Task: estimate the rVV10 result for CClN in I4mm (at 3 GPa) (remark: doubtful: two programs disagree under rVV10).
Answer: electron effective mass 1.10 electron masses

Task: estimate the DFT (PBEsol) result for Zn2Hg2MgS5 in C222_1, #20.
Answer: electron effective mass 0.12 electron masses

Q: What does r2SCAN meta-GGA give for Li12As2BiP in Imm2, #44 (-1.2% uniaxial strain along [010])?
A: The electron effective mass is 0.29 electron masses.

Task: estimate the HISS result for GaIn4Sb5 in I-4, #82.
Answer: electron effective mass 0.04 electron masses

Task: estimate the r2SCAN meta-GGA result for zinc metatitanate in I4/mcm, #140.
Answer: electron effective mass 0.32 electron masses

Q: What does r2SCAN+D3(BJ) give for CH6BF4N3 in R3m, #160 (at 4 GPa)?
A: The electron effective mass is 2.09 electron masses.

Task: estimate the DFT (PBEsol) result for IrNbBa2O6 in Fm-3m, #225 (remark: doubtful).
Answer: electron effective mass 0.38 electron masses

Q: What does r2SCAN meta-GGA give for orthorhombic barium silicide in Pnma, #62 (+2.4% biaxial strain in the (100) plane)?
A: The electron effective mass is 0.45 electron masses.

Q: What does DFT (PBEsol) give for Pb2Cd2SSe3 in Cm (remark: doubtful)?
A: The electron effective mass is 0.20 electron masses.

Task: estimate the r2SCAN meta-GGA result for ZnSrSi2O6 in R-3, #148.
Answer: electron effective mass 0.53 electron masses

Q: What does rVV10 give for C18H12Br4 in P-1, #2 (+1.2% biaxial strain in the (001) plane) (remark: doubtful)?
A: The electron effective mass is 0.71 electron masses.

Task: estimate the DFT (PBEsol) result for Lu3Ta2N5O2 in I4/mmm (remark: doubtful: the gap is so narrow that the bands may be inverted).
Answer: electron effective mass 0.11 electron masses